r²SCAN molecular dynamics run on Si0.5Ge0.5(100)-2×1:H (one per dimer atom) + O (0.8 per nm²), recoil ejection of SiHO from the surface, kick along the outward normal to the group SiHO as a whole with ligands that it shared with its neighbours, which has 1 Si-Si, 1 Si-Ge and 1 O-Si bonds to the surface and whose Si lies 1.38 Å below the highest atom, 1.22 nm² cell at 0 K, one trajectory after a recoil of 10.59 eV finished: rise of the SiHO (at 8.12 fs) = 0.530 Å, rise of the SiHO (at 17.01 fs) = 1.03 Å, rise of the SiHO (at 27.51 fs) = 1.51 Å, rise of the SiHO (at 41.01 fs) = 2.04 Å, rise of the SiHO (at 54.51 fs) = 2.52 Å, rise of the SiHO (at 71.01 fs) = 3.02 Å